## Mg2RhIrO8 (Cmmm)
HSE06 results
max. abs. magnetic moment per Rh atom (within atomic spheres): 0.83 μB
max. abs. magnetic moment per O atom (within atomic spheres): 0.40 μB

## Ag1 F4 Pt1 (I4/mcm)
r2SCAN results
electron DOS effective mass: 18 m_e
conduction band effective density of states N$_c$ at 300 K: 1.9e+21 per cm³
energy separation to the next conduction band of the same spin: 0.00 eV
hole effective mass: 2.8 m_e
hole DOS effective mass: 4.9 m_e
300 K effective density of valence-band states N$_V$: 2.7e+20 per cm³

## In1 Mn1 Sc2 (P4/mmm)
r2SCAN results
resistivity–mean free path product along the worst axis: 21.7 ×10⁻¹⁶ Ω m²
current spin polarization: 36 %

## Ag3 Pd1 Zn6 (P2$_1$/m)
r2SCAN results
mean Bader basin volume V$_{Bader}$ of Pd: 17.7 Å3
mean Bader basin volume V$_{Bader}$ of Ag: 17.5 Å3
mean Bader basin volume V$_{Bader}$ of Zn: 13.2 Å3

## Au6 Ga1 Si1 (P$\bar{1}$)
r2SCAN results
imaginary dielectric function ε$_2$ (interband only) at 0.5 eV: 106
imaginary dielectric function ε$_2$ (interband only) at 0.75 eV: 77
imaginary dielectric function ε$_2$ (interband only) at 1 eV: 59
imaginary dielectric function ε$_2$ (interband only) at 1.25 eV: 43
imaginary dielectric function ε$_2$ (interband only) at 1.5 eV: 32
imaginary dielectric function ε$_2$ (interband only) at 2 eV: 19

## La2 Sc3 Si4 (P2$_1$/c)
r2SCAN results
shortest Si–Si distance: 2.52 Å
minimum Sc–Si interatomic distance: 2.78 Å
minimum La–Si interatomic distance: 3.06 Å

## Na2PbNpCl8 (P2/m)
r2SCAN+rVV10 results
300 K effective density of valence-band states N$_V$: 1.8e+20 per cm³
energy offset ΔE to the next same-spin valence band: 0.39 eV
ΔE to VB top of opposite spin: 0.01 eV

## Bi2 Cu1 Y1 (P4/nmm)
r2SCAN+rVV10 results
imaginary dielectric function ε$_2$ (interband only) at 3 eV: 17
imaginary dielectric function ε$_2$ (interband only) at 5 eV: 7.4

## Gd5Bi3 (Pnma)
r2SCAN+rVV10 results
mean Bader charge on gadolinium atoms: 1.06 e
mean Bader charge on bismuth atoms: -1.77 e

## CuAu14Si (Amm2)
r2SCAN results
mean Bader basin volume V$_{Bader}$ of Cu: 11.5 Å3
mean Bader basin volume V$_{Bader}$ of Au: 18.1 Å3
mean Bader basin volume V$_{Bader}$ of Si: 10.6 Å3

## Ba2NbMoN5 (Cmc21)
r2SCAN results
effective hole mass along the crystallographic c axis: 1.5 m_e
hole effective mass along [100]: 2.0 m_e
b-axis hole effective mass: 5.1 m_e

## Cr1 O6 Sc1 Sr2 (C2/m)
r2SCAN+U shifted to the HSE06 gap results
long-wavelength limit of the optical refractive index n$_∞$: 2.64
high-frequency dielectric constant: 6.97
refractive index at 589 nm: 2.22
zero-frequency electronic birefringence Δn(0): 0.206
optical birefringence at 589 nm: 0.565
threshold energy for direct absorption of 1 per micrometer: 1.61 eV